formula; space group; case; method; computed E_g [eV]
PtNiFe6; P4/mmm; 1:1 superlattice; WC; 0.00